| Compound | Case | Functional | Remark | Result |
|---|---|---|---|---|
| wurtzite AlN | Sc incorporated on the Al sublattice neighboring Mg incorporated on the Al sublattice (Sc_Al–Mg_Al), charge 0, spin 1/2, about Cs symmetry, nucleus: N with 2 Al at 1.84 Å, 1 Mg at 1.99 Å and 1 Sc at 2.05 Å, 3.22 Å from the atom with the most spin | DD-PBE0 on HSE06 geometries | - | ¹⁴N isotropic hyperfine coupling constant 3.02 MHz; dipolar hyperfine coupling T of ¹⁴N (A∥ = A_iso + 2T) 4.07 MHz; e²Qq/h (¹⁴N) -0.60 MHz; Voronoi spin population of the atom 0.078 electrons |
| β-Si3N4 | Si antisite on the N site neighboring Mg incorporated on the Si sublattice (Si_N–Mg_Si), charge 0, spin 1/2, on the N site with 3 Si at a mean 1.73 Å, about Cs symmetry, nucleus: N with 3 Si at 1.72 to 1.77 Å, 4.57 Å from the atom with the most spin | HSE06 | - | ¹⁴N isotropic hyperfine coupling constant 39.2 MHz; dipolar hyperfine coupling T of ¹⁴N (A∥ = A_iso + 2T) 4.15 MHz; e²Qq/h (¹⁴N) -2.00 MHz; η_Q 0.14; Voronoi spin population of the atom 0.089 electrons; integrated s spin density inside the atomic PAW sphere 0.013 electrons |
| wurtzite GaN | Rh interstitial (Rh_i), charge +1, spin 1, about C3v symmetry, nucleus: N with 4 Ga at 1.92 to 2.13 Å and 1 Rh at 2.22 Å, 2.22 Å from the atom with the most spin, mean of 3 alike | PBEsol on HSE06 geometries | - | ¹⁴N isotropic hyperfine coupling constant 12.6 MHz; dipolar hyperfine coupling T of ¹⁴N (A∥ = A_iso + 2T) 1.87 MHz; e²Qq/h (¹⁴N) 1.19 MHz; Voronoi spin population of the atom 0.072 electrons |
| hexagonal BN | N vacancy neighboring C incorporated on the B sublattice (V_N–C_B), at the measured lattice, charge +1, spin 1/2, about C2v symmetry, nucleus: N with 1 C at 1.32 Å and 2 B at 1.48 to 1.50 Å, 1.32 Å from the atom with the most spin, mean of 2 alike | r²SCAN on HSE06 geometries | in a test radical the isotropic part was over 25% off the all-electron value | ¹⁴N isotropic hyperfine coupling constant 12.5 MHz; dipolar hyperfine coupling T of ¹⁴N (A∥ = A_iso + 2T) 3.29 MHz |
| sinoite (Si2N2O) | N antisite on the O site neighboring B incorporated on the Si sublattice (N_O–B_Si), charge -1, spin 1/2, about C1 symmetry, nucleus: N with 1 B at 1.51 Å and 1 Si at 1.69 Å, part of the defect and with the most spin | DD-PBE0 on HSE06 geometries | - | ¹⁴N isotropic hyperfine coupling constant 29.9 MHz; dipolar hyperfine coupling T of ¹⁴N (A∥ = A_iso + 2T) 39.2 MHz; e²Qq/h (¹⁴N) 5.39 MHz; Voronoi spin population of the atom 0.848 electrons |